Simulation summary

Calculations on BaPd2PAs (P4mm) with r2SCAN yield a theoretical electronic band gap of 0.00 eV.
Calculations on calomel (HgCl) with LDA yield a theoretical min. direct gap of 2.844 eV.
With PBEsol, we obtain for InPbSi (P63/mmc) (at 1 GPa) an electronic DOS in a window of about ±0.2 eV centered on the Fermi energy of 0.423 states/eV per atom.
With r2SCAN, we obtain for an isolated sheet of Ge1 S2 Sb2 Te2 a hole eff. mass (directional harmonic avg.) of 1.633 m₀.